DFT results

PBEsol on r2SCAN geometries predicts that interstitial Ru diffusion in orthorhombic Mo2C (space group Pbcn) (axes a < c < b) (remark: not checked against measurements; a lower, disordered structure isn't counted) has an E_m along [001] of 0.68 eV, an activation energy for migration in three dimensions of 1.58 eV and a formation energy of the highest transition state for Ru migration, referenced to bulk Ru of 6.11 eV.

PBE0-D3(BJ)/SMD//B3LYP-D4 with no outer waters gives the aqueous conversion of [Mn(C3H4N2)(H2O)5]²⁺ (octahedral, sextet, ligand bound by 1 ring N, protonated at ring N) to [Mn(C3H4N2)(H2O)4]²⁺ (trigonal bipyramidal, sextet, ligand bound by 1 ring N, protonated at ring N) (balanced by liquid water; ligand, in any protonation state: pyrazole) (remark: not checked against measurements) a standard Gibbs free energy change at 25 °C of 14.7 kJ mol⁻¹.

vdW-DF2 gives atomic F adsorbed on TiN(111), with a full layer of O in the places of the next N (adsorbate density 1.08 nm^-2) (remark: an idealized termination; a bond of the surface opens) a shortest adsorbate–surface F–Ti distance of 1.79 Å.

optB88-vdW//rev-vdW-DF2 gives Ru(C2H5)Cp adsorbed on Ru(10-15) (remark: the same calculation in rev-vdW-DF2 missed its lab check) a formation energy (reference species: Ru(s), CH4(g), H2(g)) of 4.64 eV.